{"compound": "the third intermediate in the aqueous cleavage of the In-As bond of In(OH)2(H2O)-AsH2 (a cluster model of InAs) by water (helped by NH3)", "system": "3 further explicit waters, etchant at 1 mol/L, a path on which the metal first binds the new group; at this point: with the bond whole and no new group other than water on the metal", "method": "ωB97M-V/SMD//B3LYP-D4", "Wiberg bond index of the In–As bond to the leaving group": 0.30, "IAO partial charge of the central In [e]": 1.49, "leaving As atom charge (IAO) [e]": 0.22}
{"compound": "(100) surface of Si₀.₅Ge₀.₅ with each dimer capped by OH at silicon and H at germanium, the groups alternating sides along the row", "system": "O atom (in CO2; bonded to C; accepting an H bond from O) of reacted CO2 (inserted into a surface Ge-Si bond), areal coverage of 0.82 per square nanometer", "method": "r²SCAN on r²SCAN+rVV10 geometries", "remark": "one random arrangement of the alloy; other products may be lower", "Bader atomic charge q(O) in the electronic ground state [e]": -1.19}
{"compound": "a free-standing (100) film of 3 cation layers cut from anatase (I41/amd) TiO2", "system": "bare", "method": "PBEsol on r²SCAN+rVV10 geometries", "remark": "not checked against measurements; it may have no barrier to the lower form; these methods wrongly put other TiO2 phases below rutile; only metastable", "energy relative to bulk rutile (P42/mnm) [meV per cation]": 522.1}
{"compound": "gas-phase reaction SiCl3(CH2CH2CH3) + Si(OCH3)(OSiH3)3 → Si(OSiH3)3(OSiCl2(CH2CH2CH3)) + CH3Cl", "system": "second reactant: a molecular model of a methoxy group; surface modeled: silica", "method": "ωB97X-D3(BJ)", "molar reaction entropy ΔrS at T = 298 K and p = 1 bar [J/(mol K)]": -54.4, "zero-point energy correction to the reaction enthalpy [kJ/mol]": -0.7}
{"compound": "cleavage of the Ge–O bond by H₂O₂ (O–O bond retained) in water for the Ge(OH)F₂-OGe(OH)₃ cluster model of GeO₂", "system": "1 M etchant, 3 more waters treated explicitly, associative channel", "method": "r²SCAN-D4/SMD//B3LYP-D4", "remark": "this method missed its lab check; the change with temperature is unreliable", "common logarithm of the transition-state theory (TST) rate per bond per second in 1 molar etchant at 80 °C": 8.6}
{"compound": "HfF₄ in amorphous form", "system": "reaction Hf* + F* + Hhfac(g) → Hf(hfac)* + HF(g) at a top Hf atom (originally bonded to 6 F), simulation cell with a 1.39 nm² cross-section parallel to the surface", "method": "RPBE//r²SCAN+rVV10", "remark": "not checked against measurements; one site of one small amorphous model", "energy of reaction for ligand uptake [eV]": 0.18}
{"compound": "isolated Cu adatom on Mo(110) with 25% Zr in the top layer", "method": "r²SCAN+rVV10", "remark": "the added element's arrangement is assumed", "nearest-neighbour distance to Mo at the saddle point for the most facile hop [Å]": 2.38, "vertical distance above the clean surface's outermost atom at the saddle of the minimum-barrier hop [Å]": 1.89, "Bader charge at the saddle point of the lowest-barrier hop [e]": -0.32, "magnitude of the adatom's Hirshfeld spin moment at the transition state of the lowest-barrier hop [μ_B]": 0.00}
{"compound": "an isolated pair of neutral O and Rh atoms", "system": "lowest electronic state found, relative to the separate atoms", "method": "scalar-relativistic LDA", "remark": "not checked against measurements", "interaction energy at a separation of 0.45 Å [eV]": 971.8, "interaction energy at a separation of 0.5 Å [eV]": 717.6, "interaction energy at a separation of 0.6 Å [eV]": 385.9, "interaction energy at a separation of 0.7 Å [eV]": 207.4, "interaction energy at a separation of 0.8 Å [eV]": 113.6, "interaction energy at a separation of 0.9 Å [eV]": 62.86}
{"compound": "amorphous Si3N4 with 4.3 NH2 and 4.3 NH per nm²", "system": "reaction [C2H3O2]* + Mo(cht)(CO)3 → [C2H3O2]Mo(cht)(CO)2* + CO (Mo(cht)(CO)3 = tricarbonyl(cycloheptatriene)molybdenum) at a full inhibitor layer of acetic acid (bound by AcOH + NH2* → C2H3O2* + NH3; 4.3 per nm²), less one molecule per cell,, 1.16 nm² cell", "method": "optB88-vdW//r²SCAN+rVV10", "remark": "not checked against measurements; its edge-sharing tetrahedra may be unusually reactive; one patch of a glass that a learned potential made; the slab has a lower form", "reaction energy from the separated reactants to the adsorbed products [eV]": -0.01}
{"compound": "F/a-Al₂O₃ at 7.2 F atoms nm⁻²", "system": "surface Al atom (bonded to F and 4 O, and to Cl of the adsorbate; 1.8 Å below the adsorbate-free surface's top heavy atom) beside intact adsorbed HCl, areal coverage of 0.90 per square nanometer", "method": "PBEsol ΔSCF on r²SCAN+rVV10 geometries", "remark": "its lab check passed, but had no case like this; one small patch, and a learned potential made the glass; the surface is metastable, as it has a lower form; its calibration, in a metal, may not carry over; a bond of the surface opens", "aluminum 2p3/2 ionisation energy referred to the adsorbate-free surface's vacuum level after calibration against a single measured line [eV]": 81.59}
{"compound": "gas-phase reaction AlMe2(NiPr2) → AlHMe2 + iPrN=CMe2", "method": "ωB97M(2)//PBE0-D3(BJ)", "remark": "not checked against measurements", "reaction enthalpy at 298 K [kJ/mol]": 156.0}
{"compound": "Si dangling bond back-bonded to three Si atoms near the Al₂O₃/Si(001) interface", "system": "0.9 Å into the Si from interface 1, the upper (001) face of Si against Al2O3, total charge +1, reaction: Si-H + H on an anion → bare Si + H2", "method": "HISS", "remark": "one path at one site in one model; a doubtful saddle; no saddle lies above both ends; the same calculation in HSE06 missed its lab check", "energy at the top of the reaction barrier, taking an isolated uncharged dangling bond plus free H₂ plus a hole at the silicon valence-band top as zero [eV]": 0.13}
{"compound": "H-terminated Si(100)-(2×1), one H per surface dimer atom", "system": "reaction Si-H* + Ru(PhEt)(Et-chd) → Si-Ru(Et-chd)(PhEt·H)* (Ru(PhEt)(Et-chd) = (1-ethyl-1,4-cyclohexadiene)(ethylbenzene)ruthenium), cell footprint 1.18 nm²", "method": "HSE06-D3(BJ)//r²SCAN+rVV10", "remark": "r2SCAN+rVV10 missed its lab check on barriers; a higher saddle may lie on the way; a lower path may exist; crowded by its periodic images", "activation energy Ea referenced to the adsorbed state [eV]": 1.05, "transition-state level, with the zero of energy at the separated reactants [eV]": 0.26}
{"compound": "amorphous In-Ga oxide (In:Ga = 3:1)", "system": "In atom (bonded to 6 O; 3.55 Å from the defect) at interstitial H (charge +1; as a hydroxyl; nearest metals In at 2.7 Å, In at 2.8 Å, In at 2.8 Å, Ga at 3.0 Å and In at 3.2 Å)", "method": "r²SCAN", "remark": "not checked against measurements; a learned potential made the glass; includes a lasting rearrangement of the glass; without the cell's charged background, about 0.2 eV higher per unit of positive charge; with the core hole its sign may differ", "initial-state chemical shift of the In 1s binding energy from its mean in the defect-free film [eV]": -0.31, "initial-state indium 1s core-electron binding energy minus that of the same atom without the defect [eV]": -0.02}
{"compound": "H₂(ads) on bare monoclinic-phase HfO₂(1̄11)", "system": "molecular adsorption, coverage 0.76 nm⁻²", "method": "rev-vdW-DF2//r²SCAN+rVV10", "ΔE_ads (negative means binding) [eV]": -0.15}
{"compound": "rs-Al₀.₇₅Sc₀.₂₅N with 18.8% Si and 6.25% charge-compensating vacancies on the cation sites", "system": "stress-free, Al₂₄Sc₁₂Si₉N₄₈ SQS supercell, one configuration", "method": "HSE06 on r²SCAN+rVV10 geometries", "remark": "this method missed its lab check", "calculated band gap (counting any defect levels) [eV]": 2.41}